transition-state theory on optB88-vdW//r2SCAN+rVV10 run on amorphous SiO2 with 4.1 OH per nm², reaction O-H* + MoCl5 → O-MoCl4* + HCl at a full inhibitor layer of butyl(dimethylamino)dimethylsilane (bound by SiMe2(nBu)(NMe2) + H* → SiC6H15* + C2H7N; 2.1 per nm²), less one molecule per cell,, 1.45 nm² cell, gas at 10 Pa (remark: not checked against measurements; one patch of a glass that a learned potential made; the slab has a lower form; with estimated vibrations) finished: log10 of the site-normalized net reaction rate in s⁻¹ at 250 °C, with competing channels neglected = 0.8, log10 of the site-normalized net reaction rate in s⁻¹ at 400 °C, with competing channels neglected = 0.3, log10 of the site-normalized net reaction rate in s⁻¹ at 550 °C, with competing channels neglected = 0.1